Simulation summary

Formula, System, Theory, Remark, Peak total electron-impact ionization cross section [Å²], Electron energy at the peak of the ionization cross section [eV]
gaseous Ta(NtBu)H, name: (tert-butylimido)hydridotantalum, binary-encounter-Bethe (BEB) theory on G0W0 levels//ωB97X-D3(BJ), not checked against measurements; a ground state's spin is unsure; spin-contaminated; lacks the spin-orbit correction, 21.1, 66